Crystal & Space group & System & Method & Remark & Result \\
\hline
cubic Hf-Zr-Ru-Co compound HfZrRuCo & F-43m, no. 216 & (1 1 0) surface, t_film = 9.0 Å & DFT-PBEsol & - & surface energy 1.98 J/m² \\
orthorhombic Lu-Pt-Al compound LuPtAl & Pnma, no. 62 & Zr incorporated on the Lu sublattice, 1 out of 8 & vdW-DF & doubtful: it includes the strain energy of another functional's geometry & substitution energy 0.54 eV \\
Rh3Cu & I4/mmm & Li substituting for Cu, 1 in 8 & DFT (r2SCAN) & - & lattice constant a 3.741 Å; lattice constant c 7.558 Å; mean distance from the doped site to its 12 nearest neighbours 2.650 Å; change in volume per atom -0.150 % \\
tetragonal USbTe & P4/nmm, no. 129 & (1 0 0) surface, t_film = 6.4 Å & HSE03 & doubtful: this k-mesh is coarse for a metal & work function 4.31 eV \\
tetragonal zirconium titanium nitride ZrTi6N7 & I4/mmm, no. 139 & Cl incorporated on the N sublattice (site 1 of 4), with 14.3% chlorine & MVS & - & density of states within about 0.4 eV of the Fermi level 0.426 states/eV per atom \\
WPd4Au & Pmmm & (110) surface, 9.1 Å film & r²SCAN+D3(BJ)-ATM+SOC & - & density of states within about 0.2 eV of the Fermi level 0.567 states/eV per atom \\
cubic tin cobalt germanide SnCoGe & F-43m, no. 216 & - & rMS-RPBEl & doubtful: it includes the strain energy of another functional's geometry & energy of formation -0.09 eV per atom \\
CsCl-type AlPd & - & - & r²SCAN+D3(BJ)-ATM & doubtful & density of states within about 0.4 eV of the Fermi level 0.322 states/eV per atom \\
FeCo6P4 & P-6m2 & neutral P vacancy (9-fold site), 33-atom cell, from the pure elements & DFT-PBEsol & not the ground state & defect formation energy 4.15 eV \\
TiNi2Si3 & I4/mmm & (101) surface, 7.3 Å film & AM05 & - & work function 4.37 eV \\
Ru5AuGa6 & Immm & (001) surface, 19.1 Å film & hybrid DFT (HSE06) & - & density of states within about 0.2 eV of the Fermi level 0.280 states/eV per atom \\
Fe3Pt & I4/mmm & (100) surface, 9.1 Å film & MACE-MPA-0 (machine-learned potential) & - & surface energy 2.13 J/m² \\